First-principles data

gas-phase reaction RuI4 → RuI3 + I / ωB97M(2)//PBE0-D3(BJ) (remark: not checked against measurements) / bond dissociation enthalpy at 298 K 200.1 kJ/mol
gas-phase reaction MoCl4(OiPr) → MoCl4 + OiPr / ωB97M-V//PBE0-D3(BJ) (remark: not checked against measurements; unsure, as CCSD(T) disagrees) / bond dissociation enthalpy at 298 K 225.8 kJ/mol / Gibbs energy of reaction at 298 K and 1 bar 174 kJ/mol / Gibbs energy of reaction at 500 K and 1 bar 138 kJ/mol / Gibbs energy of reaction at 700 K and 1 bar 102 kJ/mol
the gas-phase reaction Hf(MeCp)(NMe2)3 → Hf(MeCp)(NMe2)2 + NMe2 / ωB97M-V//PBE0-D3(BJ) (remark: not checked against measurements) / bond dissociation enthalpy at 298 K 376.1 kJ/mol / Gibbs energy of reaction at 298 K and 1 bar 316 kJ/mol / Gibbs energy of reaction at 500 K and 1 bar 276 kJ/mol / Gibbs energy of reaction at 700 K and 1 bar 236 kJ/mol
gas-phase reaction PtI3 → PtI2 + I / PBE0-D3(BJ) (remark: not checked against measurements; spin-orbit coupling is treated only roughly) / bond dissociation enthalpy at 298 K 134.3 kJ/mol / reaction entropy at 298 K and 1 bar 96 J/(mol K)
the gas-phase reaction Mo(NtBu)2Et2 → Mo(NtBu)2Et + Et / PBE0-D3(BJ) / bond dissociation enthalpy at 298 K 255.5 kJ/mol / reaction entropy at 298 K and 1 bar 194 J/(mol K)
gas-phase reaction In(dmamp) → In + dmamp, dmamp: 1-dimethylamino-2-methyl-2-propoxo / r2SCAN-D4//PBE0-D3(BJ) (remark: not checked against measurements; spin-orbit coupling is treated only roughly) / bond dissociation enthalpy at 298 K 337.8 kJ/mol
the gas-phase reaction Nb(NtBu)(NH2)3 → Nb(NtBu)(NH2)2 + NH2 / PBE0-D3(BJ) (remark: not checked against measurements) / bond dissociation enthalpy at 298 K 385.1 kJ/mol / reaction entropy at 298 K and 1 bar 172 J/(mol K)
the gas-phase reaction Cu(MeCp)2 → Cu(MeCp) + MeCp / CCSD(T)//PBE0-D3(BJ) (remark: not checked against measurements; a large T1 diagnostic) / bond dissociation enthalpy at 298 K 211.2 kJ/mol